Simulation summary

| Formula | Space group | Case | Functional | Remark | Result | measured |
|---|---|---|---|---|---|---|
| Ti2VAu | P4/mmm, tetragonal | - | WC | doubtful: the average over energy may be far from the value at the Fermi level itself, and can even change the other way | density of states within about 0.2 eV of the Fermi energy 1.077 states/eV per atom | - |
| B4P2AsSb | R3m | - | PET-OMat-S (machine-learned potential) | - | lowest optical-branch frequency at the BZ center (negative for an imaginary mode) 94.39 cm⁻¹; κ_l,avg (300 K) 139.9 W m-1 K-1; lattice contribution to the thermal conductivity normal to the c axis at 300 K 179.6 W m-1 K-1; lattice thermal conductivity κ_L along c at 300 K 60.60 W m-1 K-1; directionally averaged lattice thermal conductivity at 300 K without isotope scattering 158.4 W m-1 K-1 | - |
| ordered Mg0.5Hg0.5Te | P-4m2, tetragonal | - | DFT (PBEsol) | - | highest Γ-point phonon frequency of the simulation cell 251.8 cm⁻¹; ΔE_mix vs. F-43m HgTe and F-43m MgTe 14.21 meV per atom | - |
| MgPd2In3 | P6/mmm, hexagonal | - | hybrid DFT (HSE06) | - | computed energy band gap 0.00 eV | - |
| K3WS4 | I-43m, cubic | - | MS-B86bl | - | formation enthalpy -0.91 eV atom⁻¹ | - |
| Sr2ZnPAs | Cmc21, orthorhombic | - | PET-OMat-S+D3(BJ) (machine-learned potential) | - | Hill shear modulus 29.94 GPa; polycrystalline Young's modulus (Hill) 74.35 GPa; Voigt-Reuss-Hill Poisson ratio ν_VRH 0.242; aggregate compressional wave velocity V_P 4.417 km s⁻¹; transverse acoustic velocity v_T in polycrystalline form 2.578 km s⁻¹; Debye temperature (elastic) 289.0 K | - |
| K2TaNbO6 | Imm2, orthorhombic | +2% biaxial strain parallel to (010), zero out-of-plane strain | DD-r2SCANH+SOC | - | computed energy band gap 4.48 eV | unstrained KTa0.5Nb0.5O3 (alloy): band gap 3.6 eV |
| Hf4CN | Cmmm, orthorhombic | - | MS1 | - | density of states within about 0.2 eV of the Fermi energy 0.468 states/eV per atom | - |
| chalcopyrite CdGeAs2 | I-42d, tetragonal | - | DFT (PBEsol) | - | volume 25.0 Å3/atom | - |
| Sc6AlSnC2 | Fm-3m | - | DFT (LDA) | - | bulk elastic modulus 115 GPa | - |
| Rb2WO2F4 | C2/m | - | r2SCAN+D3(BJ) | without LO-TO splitting | ω_max(Γ) 876 cm⁻¹ | - |
| ZrMoSi4C6 | Pmm2, orthorhombic | - | SCAN | - | density of states within about 0.4 eV of the Fermi energy 0.183 states/eV per atom | - |